Calculations on interstitial H in amorphous Ga2O3 with HSE06 + transition-state theory with r²SCAN prefactors (remark: a learned potential made the glass; the activation energy is too high, to judge by measurements) yield a SD over samples of the activation energy for defect diffusion (charge +1, 100–400 °C) of 0.22 eV. Calculations on an SnS-type monolayer of SnS (at +4% strain along the zigzag axis with the other axis held, in a form that is relaxed from a start with the two planes slid opposite ways, and the metals close together between the chalcogens, on the polar form's lattice) with r²SCAN+rVV10 (remark: not checked against measurements) yield an energy referenced to the polar state of 391.78 meV per 4-atom cell. With r²SCAN+rVV10//rev-vdW-DF2, we obtain for SiH₃SiH₂ adsorbed on the Ni/Si-terminated (111) surface of NiSi precovered with 0.6 iPr-dad per nm² (1.54 nm² cell, iPr-dad: 1,4-diisopropyl-1,4-diazabutadiene) (remark: the same calculation in rev-vdW-DF2 missed its lab check on clean surfaces; the clean surface's cell may differ in width) a change in adsorption energy relative to the clean surface (positive = weaker binding) of -0.05 eV. Calculations on the reconstructed fluorinated monoclinic HfO₂(1̄11) surface bearing F, after adsorption of 0.8 HF/nm² (1.31 nm² cell) with rev-vdW-DF2//r²SCAN+rVV10 (remark: a rebuilt layer, which a real surface needn't reach) yield a shift of the vacuum level from the unmodified surface, relative to the potential deep in the slab of -0.34 eV. Calculations on the gas-phase ion-pair formation e⁻ + SnH3(NMe2) → SnH3⁻ + NMe2⁺ (rearranged) + e⁻ with ωB97M-V//ωB97X-D3(BJ) (remark: not checked against measurements) yield a thermochemical threshold E_th(0 K) of 6.41 eV. With r2SCAN, we obtain for Ge at the fcc Ir Σ5 (210)[001] symmetric tilt GB (one solute atom per 0.83 nm²) (remark: not checked against measurements; the fracture surfaces are metastable) a surface binding energy of the solute relative to a substitutional site in bulk Ir, negative for binding, at the most stable site on either fracture surface of -2.69 eV. With RPBE ΔSCF on r²SCAN+rVV10 geometries, we obtain for a C atom (bonded to 3 H and C) of intact adsorbed EtNH2 on bare (110) face of NiAl (coverage 1.08 per nm²) (remark: not checked against measurements; the hole is probably overscreened in this small cell; a charge-transfer final state, so the main line may lie higher) a core-level C 1s binding-energy shift (relative to C bonded to 3 H and C in gaseous EtNH2, after adding the adsorbate-free surface's work function) of 0.18 eV. With r²SCAN ΔSCF on r²SCAN+rVV10 geometries, we obtain for a C atom (bonded to O and 2 C) of intact adsorbed hexafluoroacetylacetone (enol) on bare Cu2O(111) (coverage 0.81 per nm²) (remark: not checked against measurements; another termination may be more stable; the surface is metastable, as it has a lower form; includes a rearrangement of the slab; at best metastable, as a reacted form is lower) an initial-state part of the C 1s shift (relative to C bonded to O and 2 C in gaseous Hhfac, 1.31, 1.36 and 1.52 Å from its heavy neighbours) of -0.52 eV.